Calculated properties

Compound	Space group	Case	Method	Remark	Result
orthorhombic BaIn₂Se₂S₂	Cccm, #66	negative charge carriers (e⁻)	r²SCAN+SOC	-	absolute Seebeck coefficient S(T = 600 K) at doping level N = 1e+18 cm⁻³ -542 μV/K; absolute Seebeck coefficient S(T = 600 K) at doping level N = 1e+19 cm⁻³ -351 μV/K; absolute Seebeck coefficient S(T = 600 K) at doping level N = 1e+20 cm⁻³ -191 μV/K; absolute Seebeck coefficient S(T = 600 K) at doping level N = 1e+21 cm⁻³ -59 μV/K
monoclinic CaMg₄S₅	C2/m, #12	at T = 300 K	r2SCAN	-	lattice thermal conductivity 5.9 W/mK; phonon thermal conductivity of the isotopically pure crystal 6.0 W/mK; lattice thermal conductivity at a grain size of 100 nm 4.6 W/mK; lattice thermal diffusivity α_L 2.9 mm²/s; constant-volume heat capacity 2.01 MJ/(m³ K); mode-heat-capacity-weighted average anharmonic linewidth as a percentage of frequency 1.7
orthorhombic ZnScInTe₃	Cmcm, #63	-	r²SCAN+rVV10	without LO-TO splitting	highest Γ-point phonon frequency 231 1/cm
BaB2C2	I4/mcm	at 300 K	r2SCAN	-	a-axis lattice thermal conductivity 42 W/mK; lattice thermal conductivity along the b axis 42 W/mK; lattice part of the thermal conductivity along c 17 W/mK